Within rev-vdW-DF2, the reaction AlH2(Me-amd)* → AlH(Me-amd)* + H* on Al-terminated θ-CuAl2(001) (Me-amd: N,N'-dimethylacetamidinate) is found to have an aluminum-hydrogen distance in the activated complex (bond being broken) of 2.96 Å, an imaginary frequency of the transition state (magnitude, rigid slab) of 503 cm-1, a net atomic Bader charges summed over the adsorbate in the transition state of -1.80 e and a zero-point energy contribution to the forward activation barrier of -0.06 eV. AlHCl* → AlCl* + H* on Ir(111) was studied in rev-vdW-DF2, where its aluminum-hydrogen distance in the activated complex (bond being broken) equals 3.07 Å, its imaginary frequency of the transition state (magnitude, rigid slab) equals 229 cm-1, its net atomic Bader charges summed over the adsorbate in the transition state equals 1.17 e and its zero-point energy contribution to the forward activation barrier equals -0.07 eV. H atom transfer from adsorbed AlHBr to the Al-terminated Al3Ti(110) surface, leaving AlBr* was studied in rev-vdW-DF2, where its aluminum-hydrogen distance in the activated complex (bond being broken) equals 2.47 Å, its imaginary frequency of the transition state (magnitude, rigid slab) equals 362 cm-1, its net atomic Bader charges summed over the adsorbate in the transition state equals -0.97 e and its zero-point energy contribution to the forward activation barrier equals -0.06 eV. Within rev-vdW-DF2, H atom transfer from adsorbed AlH2 to the Al-terminated Al3Ta(110) surface, leaving AlH* (remark: the saddle has no imaginary mode on a rigid slab) is found to have an aluminum-hydrogen distance in the activated complex (bond being broken) of 2.34 Å, a net atomic Bader charges summed over the adsorbate in the transition state of -0.60 e and a zero-point energy contribution to the forward activation barrier of -0.07 eV. the reaction AlH(Me-amd)* → Al(Me-amd)* + H* on Al/Rh-terminated RhAl(110) (Me-amd: N,N'-dimethylacetamidinate) was studied in rev-vdW-DF2, where its aluminum-hydrogen distance in the activated complex (bond being broken) equals 2.61 Å, its imaginary frequency of the transition state (magnitude, rigid slab) equals 320 cm-1, its net atomic Bader charges summed over the adsorbate in the transition state equals 0.94 e and its zero-point energy contribution to the forward activation barrier equals -0.04 eV. Within rev-vdW-DF2, AlH2Cl* → AlHCl* + H* on W(110) is found to have an aluminum-hydrogen distance in the activated complex (bond being broken) of 1.91 Å, an imaginary frequency of the transition state (magnitude, rigid slab) of 220 cm-1, a net atomic Bader charges summed over the adsorbate in the transition state of -0.27 e and a zero-point energy contribution to the forward activation barrier of -0.04 eV. Within rev-vdW-DF2, the surface step AlH2(N(CH3)3)* → AlH(N(CH3)3)* + H* on the Co(0001) surface is found to have an aluminum-hydrogen distance in the activated complex (bond being broken) of 2.16 Å, an imaginary frequency of the transition state (magnitude, rigid slab) of 396 cm-1, a net atomic Bader charges summed over the adsorbate in the transition state of 1.00 e and a zero-point energy contribution to the forward activation barrier of -0.06 eV. H atom transfer from adsorbed AlH(CH3) to the Al-terminated RuAl(100) surface, leaving Al(CH3)* was studied in rev-vdW-DF2, where its aluminum-hydrogen distance in the activated complex (bond being broken) equals 3.63 Å, its imaginary frequency of the transition state (magnitude, rigid slab) equals 55 cm-1, its net atomic Bader charges summed over the adsorbate in the transition state equals -1.20 e and its zero-point energy contribution to the forward activation barrier equals -0.06 eV. Within rev-vdW-DF2, the reaction AlHCl* → AlCl* + H* on Ru(0001) is found to have an aluminum-hydrogen distance in the activated complex (bond being broken) of 2.42 Å, an imaginary frequency of the transition state (magnitude, rigid slab) of 431 cm-1 and a net atomic Bader charges summed over the adsorbate in the transition state of 0.78 e. the surface step AlH2(N(CH3)3)* → AlH(N(CH3)3)* + H* on the Rh(111) surface was studied in rev-vdW-DF2, where its aluminum-hydrogen distance in the activated complex (bond being broken) equals 2.45 Å, its imaginary frequency of the transition state (magnitude, rigid slab) equals 395 cm-1 and its net atomic Bader charges summed over the adsorbate in the transition state equals 1.51 e. Within rev-vdW-DF2, the reaction AlH3(N(CH3)3)* → AlH2(N(CH3)3)* + H* on Al/Ir-terminated IrAl(110) (remark: it probably has a faster way to split) is found to have an aluminum-hydrogen distance in the activated complex (bond being broken) of 2.82 Å, an imaginary frequency of the transition state (magnitude, rigid slab) of 402 cm-1, a net atomic Bader charges summed over the adsorbate in the transition state of 0.90 e and a zero-point energy contribution to the forward activation barrier of -0.06 eV. the reaction AlH2(CH2CHCH2)* → AlH(CH2CHCH2)* + H* on Al/Co-terminated CoAl(110) was studied in rev-vdW-DF2, where its aluminum-hydrogen distance in the activated complex (bond being broken) equals 2.23 Å, its imaginary frequency of the transition state (magnitude, rigid slab) equals 326 cm-1, its net atomic Bader charges summed over the adsorbate in the transition state equals 0.40 e and its zero-point energy contribution to the forward activation barrier equals -0.03 eV.